Simulation summary

a free-standing (001) slab of nonpolar orthorhombic (Pbcn) HfO2 with 8 cation layers (pristine surface, indexed using lattice parameters 4.9, 5.7 and 5.2 Å) was studied in r2SCAN+rVV10 (remark: not checked against measurements), where its ⟨d_bond⟩ in cation layer 1 from the surface (both faces averaged) equals 2.020 Å, its ⟨d_bond⟩ in cation layer 2 from the surface (both faces averaged) equals 2.077 Å, its ⟨d_bond⟩ in cation layer 3 from the surface (both faces averaged) equals 2.083 Å and its ⟨d_bond⟩ in cation layer 4 from the surface (both faces averaged) equals 2.081 Å.

an isolated slab of 2 cation layers cleaved from bulk brookite TiO2 parallel to (001) (pristine surface, indexed using lattice parameters 9.2, 5.4 and 5.1 Å) was studied in r2SCAN+rVV10 (remark: not checked against measurements; the film left that phase as it relaxed, and what it became depends on the search), where its ⟨d_bond⟩ in cation layer 1 from the surface (both faces averaged) equals 1.831 Å.

a substrate-free Hf0.5Zr0.5O2 film with a thickness of 4 cation layers, cut parallel to the (100) plane of the polar Pca21 crystal (polar along c, Hf and Zr ordered in alternate layers, after adsorption of 2 H2O on each face of the 26 Å² cell) was studied in r2SCAN+rVV10 (remark: not checked against measurements), where its ⟨d_bond⟩ in cation layer 1 from the P+ face equals 2.138 Å, its ⟨d_bond⟩ in cation layer 2 from the P+ face equals 2.139 Å, its ⟨d_bond⟩ in cation layer 3 from the P+ face equals 2.137 Å and its ⟨d_bond⟩ in cation layer 4 from the P+ face equals 2.133 Å.

a free-standing (-111) film of 2 cation layers cut from monoclinic (P21/c) ZrO2 (in-plane lattice relaxed, with areas as cut, bare) was studied in r2SCAN+rVV10 (remark: not checked against measurements), where its ⟨d_bond⟩ in cation layer 1 from the surface (both faces averaged) equals 2.111 Å.

an isolated Al2O3(100) slab of 6 cation layers built from the θ phase (C2/m) (indexed on a 11.8 × 2.9 × 5.6 Å cell, 2×1 cell, with 2 × (O replaced by NH) on each face per 33 Å² cell) was studied in r2SCAN+rVV10 (remark: not checked against measurements), where its ⟨d_bond⟩ in cation layer 1 from the surface (both faces averaged) equals 1.860 Å, its ⟨d_bond⟩ in cation layer 2 from the surface (both faces averaged) equals 1.849 Å and its ⟨d_bond⟩ in cation layer 3 from the surface (both faces averaged) equals 1.850 Å.

a self-standing CeO2(111) film of 5 cationic layers derived from the bulk Fm-3m fluorite structure (double-sided H2O adsorption, 3 per side per 51 Å² cell) was studied in r2SCAN+rVV10 (remark: not checked against measurements; sensitive to the arrangement of H), where its average bond distance in metal layer 1 counting from the face with the higher vacuum energy equals 2.338 Å, its average bond distance in metal layer 2 counting from the face with the higher vacuum energy equals 2.349 Å, its average bond distance in metal layer 3 counting from the face with the higher vacuum energy equals 2.350 Å, its average bond distance in metal layer 4 counting from the face with the higher vacuum energy equals 2.349 Å and its average bond distance in metal layer 5 counting from the face with the higher vacuum energy equals 2.336 Å.

an isolated slab of 5 cation layers cleaved from bulk rutile GeO2 (P42/mnm) along the (100) plane (unpassivated) was studied in r2SCAN+rVV10 (remark: not checked against measurements), where its ⟨d_bond⟩ in cation layer 1 from the surface (both faces averaged) equals 1.861 Å, its ⟨d_bond⟩ in cation layer 2 from the surface (both faces averaged) equals 1.885 Å and its ⟨d_bond⟩ in cation layer 3 from the surface (both faces averaged) equals 1.889 Å.

the 8-cation-layer free-standing (100) slab of α-PbO2-structured SnO2 (Pbcn) (pristine surface, indexed using lattice parameters 4.7, 5.7 and 5.2 Å) was studied in r2SCAN+rVV10 (remark: not checked against measurements), where its ⟨d_bond⟩ in cation layer 1 from the surface (both faces averaged) equals 2.022 Å, its ⟨d_bond⟩ in cation layer 2 from the surface (both faces averaged) equals 2.059 Å, its ⟨d_bond⟩ in cation layer 3 from the surface (both faces averaged) equals 2.062 Å and its ⟨d_bond⟩ in cation layer 4 from the surface (both faces averaged) equals 2.062 Å.

Within r2SCAN+rVV10, an unsupported MgO(210) film (NaCl structure, Fm-3m, 26 cation layers) (unpassivated) (remark: not checked against measurements) is found to have a ⟨d_bond⟩ in cation layer 1 from the surface (both faces averaged) of 2.033 Å, a ⟨d_bond⟩ in cation layer 2 from the surface (both faces averaged) of 2.044 Å, a ⟨d_bond⟩ in cation layer 3 from the surface (both faces averaged) of 2.093 Å, a ⟨d_bond⟩ in cation layer 4 from the surface (both faces averaged) of 2.089 Å, a ⟨d_bond⟩ in cation layer 5 from the surface (both faces averaged) of 2.102 Å and a ⟨d_bond⟩ in cation layer 6 from the surface (both faces averaged) of 2.087 Å.

a freestanding (10-10)-oriented film of wurtzite ZnO (P63mc, 6 cation layers thick) (2×1 cell, with 1 × (O replaced by 2 F) on each face per 34 Å² cell) was studied in r2SCAN+rVV10 (remark: not checked against measurements), where its ⟨d_bond⟩ in cation layer 1 from the surface (both faces averaged) equals 1.961 Å, its ⟨d_bond⟩ in cation layer 2 from the surface (both faces averaged) equals 1.971 Å and its ⟨d_bond⟩ in cation layer 3 from the surface (both faces averaged) equals 1.969 Å.